| Formula | Space group | Theory | Mean Bader basin volume (Ge) [Å³] | Mean Bader basin volume (Si) [Å³] | Mean Bader basin volume (Se) [Å³] |
|---|---|---|---|---|---|
| monoclinic Ge4SiSe6 | Cc | r2SCAN+rVV10 | 23.0 | 8.1 | 33.2 |